- bare (110)-oriented molybdenum surface, surface Mo atom (bonded to 10 Mo, and to O of the adsorbate; 0.1 Å above the adsorbate-free surface's top heavy atom; one of 3 alike) beside the adsorbed product of the step OH* → O* + H* (earlier: OH is adsorbed alone), coverage 0.89 per nm²: r2SCAN+rVV10 (remark: the product may have lower forms) shortest bond length Mo-Mo 2.68 Å, longest bond length Mo-Mo 3.15 Å, bond length Mo-O (to the adsorbate) 2.03 Å